Computed values

1. gaseous NbO, name: niobium monoxide: B2GP-PLYP-D3(BJ)//ωB97X-D3(BJ) (remark: not checked against measurements) vertical ionization energy 7.10 eV
2. gaseous InMePh, name: methyl(phenyl)indium: CCSD(T)//ωB97X-D3(BJ) (remark: not checked against measurements) vertical ionization energy 6.82 eV, adiabatic ionization energy 5.81 eV, vertical electron affinity 1.15 eV, adiabatic electron affinity 1.63 eV, anion vertical detachment energy 1.91 eV